Simulation summary

According to r2SCAN, alpha-FeSO4 (Cmcm) has an a-axis lattice constant of 5.266 Å, a b of 7.984 Å and a length of lattice vector c of 6.578 Å.

At the r2SCAN level, the Ga_As⁰ defect (site 3 of 3) in trigonal Al2Ga4As3Sb3 (P3m1) (36 atoms per supercell) shows a mean radial displacement of the defect's first coordination shell (positive outward) of -0.022 Å and a maximum atomic displacement in the host lattice of 0.089 Å.

According to HISS, orthorhombic CdPb4S5 (Immm) has a calculated minimum direct band gap of 1.439 eV and a hole effective mass (harmonic mean over directions) of 0.290 m_0.

According to sX-LDA, the monoclinic HgMgS2 (010) surface (Cm) (4.1 Å thick film) has an electron affinity χ of 3.97 eV.

At the SevenNet-l3i5 (machine-learned potential) level, triclinic Cu2AgAlNi12 (P-1) shows a V/N of 11.5 Å3/atom.

At the r2SCAN level, trigonal MnLiKCl6 (P312) shows a magnetization M of 0.33 μB per atom.

At the r2SCAN+D3(BJ)-ATM level, the Lu_Pt defect in half-Heusler PtTiGe (on 1 of 8 sublattice sites) shows an energy of substitution of 1.87 eV.

According to r2SCAN, the Bi_Te defect (next to 6 Li and 3 Na) in hexagonal LiNaTe (P-62m) (on 1 of 9 sublattice sites) has a total spin magnetic moment of the cell of 1 μB and a largest local magnetic moment (spin contribution) of 0.355 μB.